Calculated properties

Crystal & Space group & Functional & Result \\
\hline
tetragonal YRu$_2$P$_2$ & I4/mmm & r2SCAN & density of states within about 0.2 eV of the Fermi energy 0.346 states/eV per atom \\
cubic NbTiMo$_2$ & Fm-3m & LAK & density of states within about 0.2 eV of the Fermi energy 1.216 states/eV per atom; average Fermi velocity 4.815 10⁵ m/s \\